a free-standing (001) film of 8 cation layers cut from non-polar orthorhombic (Pbcn) ZrO2, indexed on a 5.0 × 5.6 × 5.2 Å cell, bare by r²SCAN+rVV10 (remark: not checked against measurements; the Pbcn crystal isn't quite a minimum; the film left that phase as it relaxed, and what it became depends on the search) -> slab energy in excess of the bulk crystal divided by the total area of both surfaces 1.657 J/m2, ΔE vs. bulk monoclinic (P21/c) 507.5 meV per cation, absolute vacuum-level difference between the two surfaces 0.00 eV